Calculated properties

Calculations on the reaction O-AlMe2* + iPrOH → O-AlMe(OiPr)* + CH4 (co-reactant's ligand exchange; following O-H* + AlMe3 → O-AlMe2* + CH4; the grafted Al is bonded to one O and one OH of the surface) on SiO2(101) (α-cristobalite, 4.9 single silanols/nm²) (1.63 nm² supercell) with transition-state theory on HSE06-D3(BJ)//r²SCAN+rVV10 (remark: r2SCAN+rVV10 missed its lab check on barriers) yield a log10 of the rate constant of crossing the barrier in s⁻¹ (from the adsorbed state, 100 °C) of 1.8, a log10 of the rate constant of crossing the barrier in s⁻¹ (from the adsorbed state, 200 °C) of 4.1, a log10 of the rate constant of crossing the barrier in s⁻¹ (from the adsorbed state, 300 °C) of 5.6 and a log10 of the rate constant of crossing the barrier in s⁻¹ (from the adsorbed state, 400 °C) of 6.7.

With transition-state theory on r²SCAN+rVV10, we obtain for the reaction TiCl4 → TiCl3* + Cl* (dissociative adsorption) on Au(111) surface, no adsorbates or surface termination groups (1.16 nm² surface cell) (remark: this method missed its lab check on barriers) a log10 of the rate constant of crossing the barrier in s⁻¹ (from the adsorbed state, 300 °C) of 7.6 and a log10 of the rate constant of crossing the barrier in s⁻¹ (from the adsorbed state, 400 °C) of 8.2.

Calculations on the etch step (*N)2(*NH)SiF + HF(g) + HF(g) → (*N)(*NH)SiF2 + *NH + HF(g) (HF breaking the Si-N back bond (to *N), with a second HF as the proton's relay) on β-phase Si3N4 (0001) surface functionalized with fluorine at 6.0 atoms/nm² and NH at 6.0 groups/nm² (1.50 nm² surface cell) with transition-state theory on rev-vdW-DF2//r²SCAN+rVV10 (remark: r2SCAN+rVV10 missed its lab check on barriers; the saddle may be that of another motion) yield a log10 of the rate constant of crossing the barrier in s⁻¹ (from the adsorbed state, 25 °C) of -3.5, a log10 of the rate constant of crossing the barrier in s⁻¹ (from the adsorbed state, 250 °C) of 2.9 and a log10 of the rate constant of crossing the barrier in s⁻¹ (from the adsorbed state, 600 °C) of 6.3.

With transition-state theory on rev-vdW-DF2//r²SCAN+rVV10, we obtain for the etch step (*Ge)2(*GeH)Ge(OH) + HCl(g) → (*Ge)2GeCl(OH) + *GeH2 (HCl breaking the Ge-Ge dimer bond) on Ge(100)-(2×1) fully covered by OH–Ge–Ge–H dimers, all oriented the same way within the row (at the Ge coordinated before reaction to one O (1.80 Å) and three Ge (2.44, 2.45, 2.51 Å), the 2.51 Å bond breaking, 1.28 nm² cell) (remark: r2SCAN+rVV10 missed its lab check on barriers; a higher saddle may lie on the way; a lower path may exist; a proton is already shared or passed in the adsorbed state) a log10 of the rate constant of crossing the barrier in s⁻¹ (from the adsorbed state, 25 °C) of -11.0, a log10 of the rate constant of crossing the barrier in s⁻¹ (from the adsorbed state, 250 °C) of -0.5 and a log10 of the rate constant of crossing the barrier in s⁻¹ (from the adsorbed state, 600 °C) of 5.2.

Calculations on the reaction SiCl3* → SiCl2* + Cl* (further dissociation; following Si2Cl6 → SiCl3* + SiCl3*; the grafted Si is bonded to one Si of the surface; SiCl3 = trichlorosilyl) on bare Si(100), with buckled dimers (p(2×2)) (1.18 nm² cell) with transition-state theory on r²SCAN+rVV10 (remark: not checked against measurements; the path was followed in a higher electronic state) yield a log10 of the rate constant of crossing the barrier in s⁻¹ (100 °C) of 2.4, a log10 of the rate constant of crossing the barrier in s⁻¹ (200 °C) of 4.7, a log10 of the rate constant of crossing the barrier in s⁻¹ (300 °C) of 6.2 and a log10 of the rate constant of crossing the barrier in s⁻¹ (400 °C) of 7.3.

Calculations on the etch step (*Ge)(*GeH)(*Si)Si(OH) + H2O(g) + H2O(g) → (*Ge)(*Si)Si(OH)2 + *GeH2 + H2O(g) (H2O breaking the Si-Ge dimer bond, with a second H2O as the proton's relay) on Si0.5Ge0.5(100) with each Si–Ge dimer capped by OH at Si and H at Ge, alternating sides along the row (central Si, starting bonds to O/Si/Ge/Ge = 1.66/2.36/2.40/2.46 Å, dissociation of the 2.46 Å bond, 1.22 nm² per cell) with transition-state theory on rev-vdW-DF2//r²SCAN+rVV10 (remark: r2SCAN+rVV10 missed its lab check on barriers; a higher saddle may lie on the way; one random arrangement of the alloy) yield a log10 of the rate constant of crossing the barrier in s⁻¹ (from the adsorbed state, 25 °C) of -5.1 and a log10 of the rate constant of crossing the barrier in s⁻¹ (from the adsorbed state, 250 °C) of 1.7.

Calculations on the reaction PH2* + H* → PH* + H2(g) (elimination from an adsorbed fragment; the group's H leaves with the other site's H) at two bonded surface atoms (Ga-PH2 and Sb-H) on GaSb (110) surface, otherwise clean (1.58 nm² surface cell) with transition-state theory on HSE06-D3(BJ)//r²SCAN+rVV10 (remark: not checked against measurements; a higher saddle may lie on the way) yield a log10 of the rate constant of crossing the barrier in s⁻¹ (400 °C) of 1.8, a log10 of the rate constant of crossing the barrier in s⁻¹ (550 °C) of 4.0 and a log10 of the rate constant of crossing the barrier in s⁻¹ (700 °C) of 5.5.

Calculations on the reaction O-H* + AlMe3 → O-AlMe2* + CH4 (first ligand exchange) on hydroxylated β-Ga2O3(010) surface (5.8 terminal OH nm⁻², 5.8 bridging OH nm⁻²) (1.37 nm² surface cell) with transition-state theory on r²SCAN+rVV10 (remark: this method missed its lab check on barriers) yield a log10 of the rate constant of crossing the barrier in s⁻¹ (from the adsorbed state, 100 °C) of 7.2, a log10 of the rate constant of crossing the barrier in s⁻¹ (from the adsorbed state, 200 °C) of 8.5, a log10 of the rate constant of crossing the barrier in s⁻¹ (from the adsorbed state, 300 °C) of 9.3 and a log10 of the rate constant of crossing the barrier in s⁻¹ (from the adsorbed state, 400 °C) of 9.9.